Simulation summary

r2SCAN gives Mo3Zn3C (Fd-3m) a calculated energy band gap of 0.00 eV.
r2SCAN predicts that the (010) facet of Y2MnFeO6 (P2_1/c) has a surface energy per unit area of 1.18 J m⁻².
r²SCAN+rVV10 gives NiAl15Sb12As4 (R3m) a maximum local magnetic moment of 0.96 Bohr magnetons, a net magnetization of 0.02 T, an absolute value of the spin polarization at EF of 35 % and a lowest energy among non-FM spin configurations, referenced to FM of 7 meV per magnetic atom.
HSE06 without spin-orbit coupling, at 300 K gives zinc-blende AlP (F-43m) (carriers: holes) a density of states effective mass of holes mdh from HSE06 neglecting spin-orbit interaction of 2.32 mₑ.
r²SCAN+D4 predicts that Th2SiCl2 (P-3m1) has an elongation of the Wulff polyhedron of 1, a particle flatness (Wulff model) of 8.42, a proportion of the equilibrium particle surface occupied by the dominant facet type of 79 %, a Wulff-shape surface energy Σγ_hkl A_hkl/ΣA_hkl of 0.24 J m⁻² and an ECS sphericity of 0.48.
r²SCAN+rVV10 gives the (2-1-12) facet of BaSiTeO6 (P312) (remark: about 0.5 eV more on a face of like energy) an electron affinity (semilocal DFT) of 2.88 eV and an ionisation potential from a semi-local functional of 7.13 eV.
r2SCAN predicts that the (10-12) facet of Ba3SrTa2O9 (P6_3/mmc) has a surface energy per unit area of 0.96 J m⁻².
r2SCAN gives Pd6CuGa2 (P4_2/mnm) a volume per atom of 14.2 Å3/atom.
In the lab, CrO3 (Ama2) shows a band gap of 2.0 eV. r2SCAN predicts that CrO3 (Ama2) has a calculated energy band gap of 2.39 eV.
TASK predicts that Ti(CO3)2 (P2_1/c) has a calculated Eg^dir − Eg (TASK) of 0.05 eV.
r²SCAN+rVV10 gives the (100) facet of CoAl2O4 (Fd-3m) (atoms: relaxed in HSE06) an ionisation potential from a semi-local functional of 4.73 eV and an electron affinity (semilocal DFT) of 2.46 eV.
r2SCAN gives Ho3Ge2Si3 (P-62c) a D_calc of 7.52 g/cc, a formation energy with respect to competing phases of 39 meV/atom and an electronic DOS g(EF) of 0.22 per eV per atom.
r2SCAN predicts that Sr2La2O5 (R-3m) has an ion-clamped dielectric constant of 3.98, a minimum optical phonon frequency at q = 0 of 68 cm-1 and a highest Γ-point phonon frequency including LO–TO splitting of 543 cm-1.
r2SCAN gives Ar at an interstitial site in Nb5N6 (P6_3/mcm) an E_bind (single Ar interstitial) of -7.05 eV, a volume occupied by a single inserted Ar atom of 15.0 Å3 and a change in total magnetic moment of the cell on adding one Ar atom of 0.00 Bohr magnetons.
r²SCAN+rVV10 gives ordered CdTe0.2S0.8 (R3m) a bulk elastic modulus of 57 GPa.
r²SCAN+rVV10 predicts that BeAu2SiSe4 (I-4) has a D_calc of 7.14 g/cc, a formation energy with respect to competing phases of 154 meV/atom and a cohesive energy Ec of 3.68 eV/atom.
r2SCAN predicts that SrCu6Si2 (P4/mmm) has a shear elastic modulus of 56 GPa and a Young's modulus of 142 GPa.
r2SCAN predicts that Fe3Ni6Ga (P2_1/m) has a shear elastic modulus of 86 GPa and a Young's modulus of 224 GPa.
G₀W₀@r²SCAN predicts that SrIn2O4 (Pnma) has a calculated Eg,dir − Eg (G0W0, no excitonic effects) of 0.05 eV.
r²SCAN+rVV10 predicts that Cs3OCl (Pnma) has a D_calc of 4.50 g/cc, a formation energy with respect to competing phases of -18 meV/atom and a cohesive energy Ec of 2.97 eV/atom.
HSE06 predicts that HfGa8C7 (R-3m) has a magnetization M of 0.00 Bohr magnetons per atom.
r2SCAN gives the (100) facet of ScB3O6 (C2) a surface energy per unit area of 0.76 J m⁻².
GW (G₀W₀@r²SCAN) predicts that Rb2CuTaS4 (Fddd) (start: r²SCAN) has a calculated energy band gap of 3.75 eV.
r2SCAN predicts that Sr8Pd23TaO32 (Imm2) has a formation energy from the elements of -1.36 eV/atom.